Calculated properties

ZrO2(-111) (monoclinic, clean surface), S atom (bonded to H and C, and to Zr of the surface; donating an H bond to O) of intact adsorbed EtSH, 0.75 nm⁻² coverage by r2SCAN on r2SCAN+rVV10 geometries => ground-state partial charge on S from Bader analysis -0.19 e, QTAIM charge of S in the presence of the core hole, including the hole's charge -0.14 e, core-hole-induced increase in the adsorbate's Bader electron count (overestimates CT) 0.23
clean TiN(100) slab, S atom (bonded to 3 O and C) of intact adsorbed MeSO3H, 0.86 nm⁻² coverage by r2SCAN on r2SCAN+rVV10 geometries (remark: at best metastable, as a reacted form is lower) => ground-state partial charge on S from Bader analysis 3.10 e, QTAIM charge of S in the presence of the core hole, including the hole's charge 2.10 e, core-hole-induced increase in the adsorbate's Bader electron count (overestimates CT) 0.91